## a free-standing (-111) film of 6 cation layers cut from monoclinic (P21/c) ZrO2, with 2 H2O taken up on each face per 44 Å² cell
r²SCAN+rVV10 results
remark: not checked against measurements
total energy referenced to the bulk monoclinic (P21/c) crystal and isolated H2O molecules at T = 0 K: 74.5 meV per cation

## isolated slab with 8 metal-atom layers built from bulk P21/c HfO2 in the (-101) orientation, 2 H2O adsorbed on each surface per 35 Å² cell
r²SCAN on r²SCAN+rVV10 geometries results
remark: not checked against measurements
total energy referenced to the bulk monoclinic (P21/c) crystal and isolated H2O molecules at T = 0 K: 33.2 meV per cation